alpha-quartz SiO2 (P3221), P on O's site, charge +1, spin 1, about C1 symmetry, nucleus: O with 2 Si at 1.61 to 1.62 Å, 3.25 Å from the atom with the most spin
functional: hybrid DFT (HSE06)
remark: the ground state is unsure
principal ¹⁷O hyperfine value (smallest in size): -3.97 MHz
principal ¹⁷O hyperfine value (middle in size): -4.01 MHz
principal ¹⁷O hyperfine value (largest in size): -8.21 MHz
core-polarization part of the isotropic ¹⁷O hyperfine coupling: 0.90 MHz

third transition state in the aqueous cleavage of the Ge-O bond of Ge(OH)3-OH by HF2⁻, 3 further explicit waters, etchant at 1 mol/L, associative path; at this point: Ge-O breaks
functional: ωB97M-V/SMD//B3LYP-D4
Ge-O Wiberg bond order (bond to the leaving group): 0.09
intrinsic atomic orbital charge on the central Ge: 1.80 e
intrinsic atomic orbital charge on the leaving O: -0.81 e

the reaction SiCl3N(CH3)2* → SiCl2N(CH3)2* + Cl* on Si-terminated MnP-type RhSi(011) (axes b < a < c)
functional: harmonic transition-state theory on RPBE//rev-vdW-DF2
log10 of the backward rate constant in s⁻¹ (300 °C, per site at unit coverages): -5.8
log10 of the reaction probability per collision from the gas (300 °C): -15.4

ZrCl4 adsorbed on β-Si3N4(0001) with 6.0 F and 6.0 NH per nm², coverage 0.67 per nm², intact
functional: rev-vdW-DF2//r2SCAN+rVV10
remark: not checked against measurements
adsorption energy (negative if bound): -0.52 eV

Al(111) with 0.9 F per nm² on its terrace, etch step *AlF + *F → AlF2(g) (the Al is an adatom, and takes F from the terrace), 1.10 nm² cell
functional: rev-vdW-DF2//r2SCAN+rVV10
remark: not checked against measurements; the saddle may be that of another motion
activation barrier (from the start of the path): 0.04 eV
reverse barrier (from the adsorbed products): 0.53 eV

one H2O molecule on free-standing graphene with a divacancy, bound by physisorption
functional: r2SCAN+rVV10
remark: the molecule can also react with the sheet
distance of its centre of mass from the sheet's mid-plane: 2.90 Å
lateral distance of its centre of mass from the defect's centre: 0.04 Å
angle between the line from the molecule's O to the mean of its H and the normal that points away from the sheet: 177 degrees
Bader charge of the molecule: -0.01 e
shortest distance from the molecule's H to the sheet's C: 2.55 Å
longest O-H bond length in the molecule: 0.966 Å

Er-doped antipolar orthorhombic Pbca ZrO2 with 6.25% Er on the cation sites and 1.56% charge-compensating O vacancies on the O sites, zero external stress, random alloy modelled by one Zr30Er2O63 SQS
functional: DFT (PBEsol)
remark: not checked against measurements
energy relative to the polar Pca21 phase: -6.9 meV per formula unit

AlMeCl2 adsorbed on bare CoSi2(111), ending in a Si-Co-Si trilayer, intact molecule, surface coverage 0.91 nm^-2
functional: r2SCAN+rVV10
remark: at best metastable, as a reacted form is lower in r2SCAN+rVV10
net Bader charge on the adsorbate: -0.05 e
work function change on adsorption: -0.32 eV

isolated neutral Kr–Hf diatomic system, lowest state found, V(r)/(Z_1Z_2e²/4πε_0r)
functional: scalar-relativistic r2SCAN
remark: not checked against measurements; lacks spin-orbit coupling, which matters here
screening function (1.8 Å apart): 0.000478
screening function (2 Å apart): 0.000254
screening function (2.2 Å apart): 0.000136
screening function (2.4 Å apart): 7.54e-05
screening function (2.6 Å apart): 4.41e-05
screening function (2.8 Å apart): 2.59e-05

gas-phase ion-pair formation e⁻ + CoCp(CO)(N2) → CoCp(N2)⁻ + CO⁺ + e⁻
functional: ωB97M-V//ωB97X-D3(BJ)
remark: not checked against measurements; the double hybrid and the other functionals disagree; a ground state's spin is unsure; spin-contaminated
thermochemical threshold energy at 0 K: 14.79 eV

dissociation of adsorbed CH2CH(CH2)O into adsorbed CH2CHCH2 and O on Rh(211)
functional: rev-vdW-DF2
C-O distance in the transition state (breaking bond): 1.84 Å
magnitude of the transition state's imaginary frequency (rigid slab): 391 cm-1
net Bader charge on the adsorbate in the transition state: -0.71 e
zero-point correction to the forward barrier: -0.05 eV

Si(111), with one H on each top Si atom, etch step (*Si)SiH(OH)2 + HCl(g) → *SiH + SiHCl(OH)2(g) (HCl breaking the last Si-Si back bond), 1.15 nm² cell
functional: HSE06-D3(BJ)//r2SCAN+rVV10 with a ωB97M-V cluster correction
remark: r2SCAN+rVV10 missed its lab check on barriers
activation barrier (from the adsorbed state): 1.46 eV
transition-state energy (relative to the separated reactants): 1.19 eV
reverse barrier (from the adsorbed products): 2.32 eV

dissociation of adsorbed AlH2(CH3O) into adsorbed AlH2 and CH3O on the Al-terminated Al3Ta(110) surface
functional: harmonic transition-state theory on rev-vdW-DF2
remark: this method missed its lab check on barriers
log10 of the forward rate constant in s⁻¹ (200 °C): 6.5
log10 of the forward rate constant in s⁻¹ (300 °C): 7.8
log10 of the forward rate constant in s⁻¹ (400 °C): 8.7
log10 of the reaction probability per collision from the gas (300 °C): 0.0

the gas-phase reaction Sc(C5Me5)3 → Sc(C5Me5)2 + C5Me5
functional: a collision-limit estimate on r2SCAN-D4//PBE0-D3(BJ)
remark: not checked against measurements
log10 of an upper bound on the high-pressure rate constant in s⁻¹ (200 °C): 11.1

dissociation of adsorbed BHI into adsorbed BH and I on Mo(110)
functional: optB88-vdW//rev-vdW-DF2
remark: not checked against measurements
reaction energy (each species adsorbed separately): -1.02 eV

monoclinic diarsenic triselenide (As2Se3) (C2/m, monoclinic), Zr on the As site, 4i Wyckoff site, 6 Se neighbours, mean distance 2.68 Å, chemical potentials set to the elemental phases
functional: rev-vdW-DF2 with HSE06 band edges
remark: not checked against measurements
formation energy with Fermi level in mid gap: -3.36 eV
most stable charge with Fermi level in mid gap: 1 e